First-principles data

Within optB88-vdW//rev-vdW-DF2, the reaction cyclo[CH(SiH3)CHCHCHCH]* → (Cp)* + SiH3* on Si/Ti-terminated C54-TiSi2(131) (axes a < b < c) (remark: the same calculation in rev-vdW-DF2 missed its lab check) is found to have a transition-state energy relative to the adsorbed reactant of 0.64 eV and an ETS relative to the gas-phase reactant of -1.55 eV. Within r2SCAN+rVV10//rev-vdW-DF2, the reaction Ir(MeCp)(cod)* → Ir(cyclo[C(CH2)CHCHCHCH])(cod)* + H* on Ir(111) (cod: 1,5-cyclooctadiene) (remark: the same calculation in rev-vdW-DF2 missed its lab check) is found to have a transition-state energy relative to the adsorbed reactant of 0.57 eV and an ETS relative to the gas-phase reactant of -1.07 eV. Within RPBE//rev-vdW-DF2, the reaction SiH2N(C(CH3)(NCH3))(CH3)* → SiHN(C(CH3)(NCH3))(CH3)* + H* on Ru(0001) is found to have a transition-state energy relative to the adsorbed reactant of 0.03 eV. Within r2SCAN+rVV10//rev-vdW-DF2, the dissociation of adsorbed Mo(NH3)Br2 into adsorbed Mo(NH2)Br2 and H on Mo/N-terminated β-Mo2N(001) (remark: the same calculation in rev-vdW-DF2 missed its lab check; the barrier may be too low, as DFT didn't follow the whole path) is found to have a transition-state energy relative to the adsorbed reactant of 1.16 eV.